Within HISS + transition-state theory with a kT/h prefactor, a regular Zr-O bond near the interface of amorphous ZrO2 on amorphous SiO2 (2.1 Å into the amorphous ZrO2 from interface 1, total charge 0, reaction: Zr-O + H2 → Zr-H + H-O) (remark: one path at one site in one model; not checked against measurements) is found to have a log10 of the zero-point-corrected forward rate per second (at 125 °C) of -16.7, a log10 of the zero-point-corrected forward rate per second (at 400 °C) of -4.4, a log10 of the zero-point-corrected reverse rate per second (at 125 °C) of 9.7 and a log10 of the zero-point-corrected reverse rate per second (at 400 °C) of 11.2.
S at the Σ3 symmetric tilt GB (coherent twin, plane (112), axis [1-10]) in bcc Mo (GB solute coverage = 1.37 atoms nm⁻²) was studied in PBEsol (remark: the same calculation in r2SCAN missed its lab check), where its segregation energy from its most stable site in bulk Mo (negative if bound) (most stable site) equals -0.53 eV.
An O atom (bonded to 1 In and 2 Zn at 1.82 to 2.14 Å) in a-InGaZnO4 at a low density of 5.53 g/cm³ (pristine, quenched model 2) was studied in HSE06 on r2SCAN geometries (remark: such values missed their lab check; a learned potential made the glass), where its quadrupole coupling C_Q of ¹⁷O equals 4.58 MHz.
Within scalar-relativistic r2SCAN, an isolated pair of neutral Nb and Sn atoms (lowest electronic state found, spin-unrestricted) is found to have a net number of unpaired spins (0.35 Å apart) of 3, a net number of unpaired spins (0.4 Å apart) of 3, a net number of unpaired spins (0.45 Å apart) of 3, a net number of unpaired spins (0.5 Å apart) of 7, a net number of unpaired spins (0.6 Å apart) of 1 and a net number of unpaired spins (0.7 Å apart) of 1.
Within r2SCAN ΔSCF on r2SCAN+rVV10 geometries, a surface Hf atom (bonded to 5 O, and to F of the adsorbate; 1.4 Å below the adsorbate-free surface's top heavy atom) beside reacted XeF2 (split into Xe (on Hf) and 2 × F (on Hf)) on HfO2(-111) (monoclinic, clean surface) (areal coverage of 0.76 per square nanometer) (remark: its lab check passed, but had no case like this; other products may be lower; less sure for a transition metal in a compound) is found to have a core-level Hf 4f7/2 binding-energy shift (relative to the substrate's own line) of 0.09 eV, an initial-state part of the Hf 4f7/2 shift (relative to the substrate's own line) of -0.12 eV and a final-state (screening) part of the Hf 4f7/2 shift (relative to the substrate's own line) of 0.21 eV.
An In atom (neighbours O at 2.05, 2.23, 2.27 and 2.30 Å; nearest metal In at 3.10 Å; 1.74 Å from the defect) with the most spin in its sphere at an O vacancy (charge +1; the missing O was bonded to 3 In and 1 Zn; nearest metals In at 1.7 Å, Zn at 2.4 Å, In at 2.7 Å, In at 2.9 Å and In at 2.9 Å) in amorphous InZnO_x (In/Zn = 5/1) was studied in r²SCAN (remark: not checked against measurements; a learned potential made the glass; it may ionize in a larger cell; this method's Ga and In couplings were 30 to 70% too small in two measured radicals; the isotropic part lacks core polarization; this form is never the stable one in HSE06), where its isotropic ¹¹⁵In hyperfine coupling equals 3878 MHz, its principal ¹¹⁵In hyperfine value (smallest in size) equals 3826 MHz, its principal ¹¹⁵In hyperfine value (middle in size) equals 3831 MHz and its principal ¹¹⁵In hyperfine value (largest in size) equals 3978 MHz.
Potassium substituting for silicon (KSi) in 3C-SiC (space group F-43m) was studied in r2SCAN with HSE06 band edges, where its highest stable charge equals 1 e and its lowest stable charge equals -1 e.
Within r²SCAN, interstitial W in HfZrO4 (space group Cmmm) is found to have a distance from the W atom to its nearest neighbour, O (charge +6) of 1.88 Å, a distance from the W atom to its nearest neighbour, O (charge +5) of 1.92 Å, a distance from the W atom to its nearest neighbour, O (charge +2) of 2.08 Å, a distance from the W atom to its nearest neighbour, O (charge +1) of 2.15 Å, a distance from the W atom to its nearest neighbour, O (charge 0) of 2.15 Å and a distance from the W atom to its nearest neighbour, O (charge -2) of 2.12 Å.